Calculated properties

Formula, Space group, System, Theory, Result
tantalum pentoxide, Cmmm, +0.8% (010) biaxial strain, r²SCAN, strain energy 2.929 meV per atom; mean in-plane normal stress in the tension-positive convention 4.201 GPa
hcp Al, P63/mmc, +2.4% shear strain between [1-100] and [0001], r²SCAN, softest optical mode frequency at q = 0 (negative if unstable) 161.2 1/cm